DFT results

ThB12 in Fm-3m, (311) surface / r²SCAN / surface energy σ: 2.82 J/m^2
AlMn₂Na₅F₁₂ in P2₁/c, (010) face / r2SCAN+U / surface energy σ: 0.56 J/m^2
ZrLa₂Se₅ in Pnma, (110) face / r2SCAN+rVV10 / surface energy σ: 0.80 J/m^2
half-Heusler BiNiZr, (100) face, non-spin-polarized / r²SCAN / surface energy σ: 1.02 J/m^2
ZnHgSi₂P₄ in I4̄, (211) face / r²SCAN (remark: may be polar) / surface energy σ: 0.94 J/m^2
TiPt₂O₆ in P3̄1m, (0001) face / r²SCAN (remark: may be polar) / surface energy σ: 2.53 J/m^2
TeO₂ in P4̄2₁m, (001) face / r²SCAN / surface energy σ: 0.06 J/m^2
Cs2CdGeTe4 in Pca21, (011) surface / r2SCAN+rVV10 (remark: perhaps lowered by a distortion) / surface energy σ: 0.35 J/m^2
V₂GaLaSr₂O₉ in C2, (112) face / r²SCAN / surface energy σ: 1.05 J/m^2
SF₇B in P6₃mc, (112̄3) face / r2SCAN+D3 / surface energy σ: 0.16 J/m^2
Zn₉Cu₆Mg₂Ca₂ in R3̄m, (112̄3) face / r²SCAN / surface energy σ: 1.13 J/m^2
TiFeBiSrO₆ in Pc, (010) face / r²SCAN / surface energy σ: 1.30 J/m^2
NbTlI₃Br₃ in R3, (213̄1) face / r2SCAN+rVV10 / surface energy σ: 0.18 J/m^2
BeZr₄B₇ in P6/mmm, (0001) face / r²SCAN / surface energy σ: 3.59 J/m^2
Hf₃La₄O₁₂ in R3̄, (0001) face / r²SCAN / surface energy σ: 1.03 J/m^2
Li₂Sn(OH)₆·2H₂O in P2₁/c, (010) face / r2SCAN+rVV10 / surface energy σ: 0.30 J/m^2
spinel Co₂MgO₄, (210) face, non-spin-polarized / r²SCAN (remark: may be polar) / surface energy σ: 2.49 J/m^2
ScBiO₄ in Cmmm, (131) face / r²SCAN / surface energy σ: 0.86 J/m^2
NiS in P213, (100) surface, no spin / PBEsol / surface energy σ: 0.52 J/m^2
BeZn₃S₄ in P4̄3m, (100) face / r²SCAN / surface energy σ: 0.88 J/m^2
AlGa₂OsTcGe in C2, (130) face / r²SCAN (remark: may be polar) / surface energy σ: 1.81 J/m^2
γ-MnS in P6₃mc, (101̄0) face / r2SCAN+rVV10 / surface energy σ: 0.72 J/m^2
Ag₆TeO₁₂ in R3̄, (0001) face / r²SCAN / surface energy σ: 0.25 J/m^2
ternary skutterudite Ge3Ir2S3 in R-3, (10-14) surface / r2SCAN+rVV10 / surface energy σ: 1.56 J/m^2
Re₂MgSr₂NaO₉ in P4/mmm, (101) face / r²SCAN / surface energy σ: 1.04 J/m^2
ThAlGa₃CaN₆ in P1, (11̄0) face / PBEsol / surface energy σ: 1.46 J/m^2
AlIrFeTi in F4̄3m, (111) face, non-spin-polarized / r²SCAN (remark: may be polar) / surface energy σ: 3.23 J/m^2
Tc₄ZrSc in P6₃mc, (112̄3) face / r²SCAN / surface energy σ: 2.66 J/m^2
Mo₃GaNaO₈ in P6₃mc, (0001) face / r2SCAN+U (remark: may be polar) / surface energy σ: 0.84 J/m^2
Al₃Ga₅Zn₄O₁₆ in Pmma, (110) face / r²SCAN / surface energy σ: 1.48 J/m^2
PbCs₂Ge in R3, (213̄1) face / r²SCAN (remark: may be polar) / surface energy σ: 0.23 J/m^2
Ga₃Mo₂Ta₇ in P4₂/mmc, (102) face / r²SCAN / surface energy σ: 2.42 J/m^2